Computed values

ordered Sn0.5Ge0.5Te in Pm, #6, (001) in-plane biaxial strain of +2% / PET-OMat-S (machine-learned potential) / E(ε) − E(0): 6.098 meV atom⁻¹ / ⟨σ_∥⟩ (tension positive): 1.442 GPa